Calculated properties

| crystal | space group | system | method | result | expt. |
|---|---|---|---|---|---|
| tetragonal AlN | No. 136 | - | PBEsol on HSE06 bands+SOC | 300 K ab-plane hole mobility μ_h 87.18 cm²/Vs; hole mobility along the c axis at room temperature 34.90 cm²/Vs; hole mobility along the stress direction at room temperature 87.18 cm²/Vs; mean hole mobility transverse to the applied stress at room temperature 61.04 cm²/Vs | AlN (P63mc): hole mobility = 14 cm²/(V s) (298 K); AlN (wurtzite, P63mc): hole mobility = 14 cm²/(V s) (highest value) |
| MgTaAu2 | Pmmm | on the lattice of MgTaIr2 | HSE03+SOC | theoretical electronic band gap 0.0 eV | - |